We ran r²SCAN on the gadolinium technetium rhodium silicide GdTcRhSi2 in I-4m2, No. 119 and found that its interband contribution to ε2 at 0.5 eV is 36, its interband contribution to ε2 at 0.75 eV is 24, its interband contribution to ε2 at 1 eV is 21, its interband contribution to ε2 at 1.25 eV is 13, its interband contribution to ε2 at 1.5 eV is 15 and its interband contribution to ε2 at 2 eV is 21. When HfTiRuRh in P4mm is calculated with r²SCAN, the 400–700 nm absorption cross section per volume of a sphere in water in the small-particle limit is 10 μm²/μm³ and the 700–1350 nm absorption cross section per volume of a sphere in water in the small-particle limit is 6.4 μm²/μm³. When LiMnP2S6 in C2/c, No. 15 is calculated with r2SCAN+rVV10, the in-plane electron mass is 11 m0, the DOS effective mass md* of the conduction band is 8.8 m0, the conduction band effective density of states Nc at room temperature is 6.5e+20 per cm³, the E(next same-spin CB) − E(lowest CB) is 0.01 eV, the valence-band hole effective mass is 6.5 m0 and the in-plane hole mass is 6.1 m0. We ran r²SCAN on the Sr-Zn-Ga compound SrZn3Ga2 in C2/m, No. 12 and found that its energy width ΔE of the hyperbolic window is 0.00 eV and its mean interband ε″ (800–2500 nm) is 36.